Calculated properties

MnAu2Ag (space group I-4m2), Pd substituting for Ag, 1 in 9
functional: r2SCAN
mean density of states in a window of roughly ±0.4 eV centred on E<sub>F</sub>: 0.326 states/eV per atom
spin polarisation in the vicinity of the Fermi level: -19.45 %
total magnetic moment per cell: 40.27 μB
largest local magnetic moment (spin contribution): 4.400 μB

CoTi2S4 (space group C2/m), (001) surface, 5.1 Å film
functional: r2SCAN
mean density of states in a window of roughly ±0.2 eV centred on E<sub>F</sub>: 0.480 states/eV per atom

Ca<sub>5</sub>SbP<sub>2</sub> (space group Fmmm, #69), S substituting for P, 1 in every 8 substituted
functional: HSEsol
mean density of states in a window of roughly ±0.4 eV centred on E<sub>F</sub>: 0.247 states/eV per atom

Cs2AgIrCl6 (space group Fm-3m)
functional: r2SCAN
conduction-band effective mass: 0.41 mₑ

skutterudite rhodium triarsenide, Fe substituting for Rh, 1 in every 8 substituted
functional: r2SCAN
computed highest occupied to lowest unoccupied eigenvalue gap: 0.000 eV

Rb<sub>2</sub>NbBr<sub>2</sub>I<sub>4</sub> (space group C2/m, #12), Te substituting for I (3-fold site), 1 in every 16 substituted
functional: HSE06
mean density of states in a window of roughly ±0.4 eV centred on E<sub>F</sub>: 0.270 states/eV per atom

CaLa<sub>2</sub>Zn (space group P4/mmm, #123), neutral interstitial La, 32-atom supercell, referenced to the pure elements
functional: HSE06
remark: doubtful: it includes the strain energy of another functional's geometry
ΔE<sub>f</sub>: 2.0 eV

Cu2CrSe4 (space group P-42m)
functional: r2SCAN+rVV10
a: 5.376 angstrom
unit cell dimension c: 5.406 angstrom
density: 5.261 g/cc
⟨d<sub>NN</sub>⟩: 2.291 angstrom
average interlayer distance d: 5.406 angstrom

HfPd4Al3 (space group R-3m), Ta substituting for Hf, 1 in 4
functional: HSE06
energy of substitution: 1.4 eV

Zr<sub>4</sub>CoAg (space group P4/mcc, #124)
functional: MACE-MPA-0 (machine-learned potential)
VRH shear modulus G: 24.37 GPa
isotropic Young's modulus in the Voigt–Reuss–Hill (VRH) scheme: 67.73 GPa
elastic stiffness constant C<sub>11</sub>: 136.0 GPa
elastic stiffness constant C<sub>12</sub>: 99.29 GPa
elastic stiffness constant C<sub>13</sub>: 73.03 GPa
elastic stiffness constant C<sub>33</sub>: 155.8 GPa

TiVN (space group P3m1)
functional: optB88-vdW
computed E<sub>gap</sub>: 0.0 eV

V<sub>3</sub>S<sub>2</sub> (space group I4/mmm, #139), sheet, 3 monolayers
functional: r2SCAN+D3(BJ)
mean density of states in a window of roughly ±0.2 eV centred on E<sub>F</sub>: 0.605 states/eV per atom

(11-20) La<sub>2</sub>NiTiO<sub>6</sub> surface (space group R-3, #148), 5.6-Å-thick slab
functional: HSE06
remark: not the ground state
ionization potential: 5.9 eV

(010) ordered Si<sub>0.5</sub>Ge<sub>0.5</sub> surface (space group Pnnm, #58), hydrogen-terminated film, 11.8 Å thick
functional: PBEsol
CBM depth below vacuum: 3.6 eV

(11-20) SrCrF<sub>6</sub> surface (space group R-3m, #166), 10.7-Å-thick slab
functional: MS0
computed E<sub>gap</sub>: 0.6 eV

Zr<sub>2</sub>Pt<sub>2</sub>Se<sub>7</sub>Te (space group P3m1, #156)
functional: OFR2
mean density of states in a window of roughly ±0.4 eV centred on E<sub>F</sub>: 0.216 states/eV per atom